Computed values

1. amorphous SiO<sub>2</sub> with 4.1 OH/nm², MoO2Cl2 adsorbed on a full inhibitor layer of butyltrihydroxysilane (bound by Si(nBu)(OH)3 + H* → SiC4H11O2* + H2O; 2.8 per nm²), A = 1.45 nm² per cell: transition-state theory on ωB97M-V//r2SCAN+rVV10 (remark: not checked against measurements; one patch of a glass that a learned potential made; the slab has a lower form; with estimated vibrations) Arrhenius activation energy of molecular desorption (400 °C) 1.05 eV, log10 of the rate constant of molecular desorption in s⁻¹ (250 °C) 7.9, log10 of the rate constant of molecular desorption in s⁻¹ (400 °C) 10.2, log10 of the rate constant of molecular desorption in s⁻¹ (550 °C) 11.6
2. decomposition of surface-bound CH<sub>3</sub>OH to surface-bound CH<sub>2</sub>OH and H on Mo(110) with 7.1 coadsorbed F atoms per nm², in-plane cell area 1.12 nm²: r2SCAN+rVV10//rev-vdW-DF2 (remark: the same calculation in rev-vdW-DF2 missed its lab check on clean surfaces' barriers; the layer rearranges into a higher form than its reference, and a lower one may exist; the barrier may be too high, as the path starts above the reactants' lowest state) reverse activation barrier from the separately adsorbed products 1.05 eV
3. gas-phase dissociative ionization e⁻ + InMe(tBu) → InMe + tBu⁺ + 2 e⁻: r2SCAN-D4//ωB97X-D3(BJ) (remark: not checked against measurements) thermochemical threshold energy at 0 K 7.38 eV
4. nickel monoaluminide (NiAl) (space group Pm-3m), Zn diffusion by exchange with a vacancy, Al-site substitutional–vacancy pair, vacancy also on the Al site: PBEsol on r2SCAN geometries (remark: not checked against measurements; an upper bound; activation energies built on it missed their lab check) migration barrier (in all three dimensions) 2.06 eV, top of the highest hop in which the guest moves (above the lowest guest-vacancy pair) 1.92 eV
5. w-aluminium nitride, Ni substituting for Al: DD-RSH-CAM (remark: this method missed its lab check) highest stable charge 1 e, lowest stable charge -1 e
6. amorphous mixed oxide of indium, gallium and zinc in the atomic proportions 2:1:1, Ga atom (bonded to 5 O; 3.89 Å from the defect) at an O vacancy (charge +2; the missing O was bonded to 4 In; nearest metals In at 2.1 Å, In at 2.2 Å, In at 2.6 Å, In at 2.9 Å and In at 3.5 Å): DFT (r2SCAN) (remark: not checked against measurements; a learned potential made the glass; without the cell's charged background, about 0.2 eV higher per unit of positive charge; with the core hole its sign may differ) initial-state Ga 1s binding-energy shift (relative to its element's mean in the defect-free film) -0.26 eV, initial-state Ga 1s binding-energy shift (relative to the same atom without the defect) 0.10 eV
7. Y dopant on the Hf site at the 180° (010) domain wall in orthorhombic Pca2_1 Hf<sub>0.5</sub>Zr<sub>0.5</sub>O<sub>2</sub>, with the tetragonal pattern kept and the polar layers in register, cations ordered in planes that alternate along c, at -2% biaxial strain across the polar axis, charge -1, defect at (0, 0, 0) of the non-polar parent's cell, one defect per 53 Å² of wall, wall moving with oxygen staying in its cation tetrahedron: LDA on r2SCAN+rVV10 geometries (remark: not checked against measurements) barrier for the same area of wall without the defect 0.204 eV
8. gas-phase silylation Ru(Me-amd)2(CO)2 + Si2H6 → Ru(Me-amd)(SiH3)(CO)2 + SiH3N(C(CH3)(NCH3))(CH3), Me-amd: N,N'-dimethylacetamidinate: PBE0-D3(BJ)//ωB97X-D3(BJ) (remark: not checked against measurements) activation enthalpy at 298 K (from separated reactants, singlet path) 96.8 kJ/mol